Formula  Symmetry  System  observed  Functional  Remark  Result
O2Si  P1  magnesium at the silicon position (site 2 of 4), 1 in 8  undoped O2Si (phase not stated): band gap 9.0 eV (indirect)  HSE06  -  calculated largest eigenvalue gap in the neighborhood of the Fermi level 4.269 eV; calculated energy gap between occupied and unoccupied states 1.674 eV; M_tot per cell 2 μB; largest atomic spin magnetic moment 0.672 μB
Ba2ZnO3  C2/c  B substituting for Zn, 1 in 4  -  BEEF-vdW  -  calculated largest eigenvalue gap in the neighborhood of the Fermi level 2.577 eV; calculated energy gap between occupied and unoccupied states 0.000 eV
magnesium scandium tin nitride MgSc6SnN8  P-42m  silicon at the nitrogen position (next to 1 Mg and 3 Sc), 1 in 16  -  HSE06  doubtful  calculated largest eigenvalue gap in the neighborhood of the Fermi level 0.887 eV
CsPS3  Immm  antimony at the sulfur position (5-fold site), 1 in 18  -  HSE06  -  calculated largest eigenvalue gap in the neighborhood of the Fermi level 1.072 eV; calculated energy gap between occupied and unoccupied states 1.072 eV; M_tot per cell 1 μB; largest atomic spin magnetic moment 0.296 μB
Ge4HfN8Si  R3m  neutral vacancy on the nitrogen sublattice (next to 4 Ge), 28-atom cell  -  HSE06  -  calculated largest eigenvalue gap in the neighborhood of the Fermi level 0.366 eV; calculated energy gap between occupied and unoccupied states 0.000 eV
scandium indium gallium oxide ScInGa2O6  Cm  -  -  HSE06  -  calculated largest eigenvalue gap in the neighborhood of the Fermi level 3.821 eV; calculated energy gap between occupied and unoccupied states 3.821 eV
Cd2S3SeZn2  R3m  neutral vacancy on the sulfur sublattice (next to 4 Cd), 32-atom cell  -  SOGGA  -  calculated largest eigenvalue gap in the neighborhood of the Fermi level 1.172 eV; calculated energy gap between occupied and unoccupied states 1.172 eV
AsGa3P2  P3m1  -  -  PBE0  -  calculated largest eigenvalue gap in the neighborhood of the Fermi level 2.419 eV; calculated energy gap between occupied and unoccupied states 2.419 eV